- gaseous SiH2(NMe2)2, name: bis(dimethylamino)silane: binary-encounter-Bethe (BEB) theory on G0W0 levels//ωB97X-D3(BJ) (remark: not checked against measurements) total electron-impact ionization cross section at 70 eV 21.2 Å², total electron-impact ionization cross section at 100 eV 20.5 Å², total electron-impact ionization cross section at 200 eV 16.0 Å², total electron-impact ionization cross section at 500 eV 9.30 Å², total electron-impact ionization cross section at 1000 eV 5.61 Å²
- gaseous Ru(OAc)3, name: tris(acetato)ruthenium: binary-encounter-Bethe (BEB) theory on G0W0 levels//ωB97X-D3(BJ) (remark: not checked against measurements) total electron-impact ionization cross section at 70 eV 29.4 Å², total electron-impact ionization cross section at 100 eV 29.6 Å², total electron-impact ionization cross section at 200 eV 24.8 Å², total electron-impact ionization cross section at 500 eV 15.2 Å², total electron-impact ionization cross section at 1000 eV 9.38 Å²
- gaseous BH2(NEtMe), name: (ethylmethylamino)borane: binary-encounter-Bethe (BEB) theory on G0W0 levels//ωB97X-D3(BJ) (remark: not checked against measurements) total electron-impact ionization cross section at 70 eV 13.7 Å², total electron-impact ionization cross section at 100 eV 13.3 Å², total electron-impact ionization cross section at 200 eV 10.5 Å², total electron-impact ionization cross section at 500 eV 6.11 Å², total electron-impact ionization cross section at 1000 eV 3.69 Å²
- gaseous GeH2I, name: iodogermyl radical: binary-encounter-Bethe (BEB) theory on G0W0 levels//ωB97X-D3(BJ) (remark: not checked against measurements) total electron-impact ionization cross section at 70 eV 10.2 Å², total electron-impact ionization cross section at 100 eV 9.19 Å², total electron-impact ionization cross section at 200 eV 6.56 Å², total electron-impact ionization cross section at 500 eV 3.55 Å², total electron-impact ionization cross section at 1000 eV 2.08 Å²
- gaseous CHFBr, name: bromofluoromethyl radical: binary-encounter-Bethe (BEB) theory on G0W0 levels//ωB97X-D3(BJ) (remark: not checked against measurements) total electron-impact ionization cross section at 70 eV 7.28 Å², total electron-impact ionization cross section at 100 eV 7.16 Å², total electron-impact ionization cross section at 200 eV 5.80 Å², total electron-impact ionization cross section at 500 eV 3.47 Å², total electron-impact ionization cross section at 1000 eV 2.12 Å²
- gaseous CCl2I2, name: dichlorodiiodomethane: binary-encounter-Bethe (BEB) theory on G0W0 levels//ωB97X-D3(BJ) (remark: not checked against measurements) total electron-impact ionization cross section at 70 eV 19.3 Å², total electron-impact ionization cross section at 100 eV 18.0 Å², total electron-impact ionization cross section at 200 eV 13.4 Å², total electron-impact ionization cross section at 500 eV 7.46 Å², total electron-impact ionization cross section at 1000 eV 4.43 Å²
- gaseous TeCl(OtBu), name: (tert-butoxo)chlorotellurium: binary-encounter-Bethe (BEB) theory on Hartree-Fock orbitals with an ωB97M-V threshold (remark: not checked against measurements) total electron-impact ionization cross section at 70 eV 19.3 Å², total electron-impact ionization cross section at 100 eV 18.7 Å², total electron-impact ionization cross section at 200 eV 14.7 Å², total electron-impact ionization cross section at 500 eV 8.54 Å², total electron-impact ionization cross section at 1000 eV 5.16 Å²
- gaseous MoO2Me, name: methyldioxomolybdenum: binary-encounter-Bethe (BEB) theory on G0W0 levels//ωB97X-D3(BJ) (remark: not checked against measurements) total electron-impact ionization cross section at 70 eV 11.1 Å², total electron-impact ionization cross section at 100 eV 11.0 Å², total electron-impact ionization cross section at 200 eV 9.16 Å², total electron-impact ionization cross section at 500 eV 5.57 Å², total electron-impact ionization cross section at 1000 eV 3.43 Å²
- gaseous Ir(OAc)3, name: tris(acetato)iridium: binary-encounter-Bethe (BEB) theory on G0W0 levels//ωB97X-D3(BJ) (remark: not checked against measurements) total electron-impact ionization cross section at 70 eV 30.5 Å², total electron-impact ionization cross section at 100 eV 30.6 Å², total electron-impact ionization cross section at 200 eV 25.5 Å², total electron-impact ionization cross section at 500 eV 15.6 Å², total electron-impact ionization cross section at 1000 eV 9.59 Å²
- gaseous Ge(OMe)2, name: dimethoxogermanium: binary-encounter-Bethe (BEB) theory on G0W0 levels//ωB97X-D3(BJ) (remark: not checked against measurements) total electron-impact ionization cross section at 70 eV 13.0 Å², total electron-impact ionization cross section at 100 eV 12.8 Å², total electron-impact ionization cross section at 200 eV 10.3 Å², total electron-impact ionization cross section at 500 eV 6.14 Å², total electron-impact ionization cross section at 1000 eV 3.74 Å²
- gaseous ZnMe(SH), name: methyl(sulfanyl)zinc: binary-encounter-Bethe (BEB) theory on G0W0 levels//ωB97X-D3(BJ) (remark: not checked against measurements) total electron-impact ionization cross section at 70 eV 10.5 Å², total electron-impact ionization cross section at 100 eV 10.2 Å², total electron-impact ionization cross section at 200 eV 8.29 Å², total electron-impact ionization cross section at 500 eV 5.14 Å², total electron-impact ionization cross section at 1000 eV 3.23 Å²
- gaseous SbMe2(tBu), name: (tert-butyl)dimethylantimony: binary-encounter-Bethe (BEB) theory on G0W0 levels//ωB97X-D3(BJ) (remark: not checked against measurements) total electron-impact ionization cross section at 70 eV 23.7 Å², total electron-impact ionization cross section at 100 eV 22.5 Å², total electron-impact ionization cross section at 200 eV 17.3 Å², total electron-impact ionization cross section at 500 eV 9.85 Å², total electron-impact ionization cross section at 1000 eV 5.90 Å²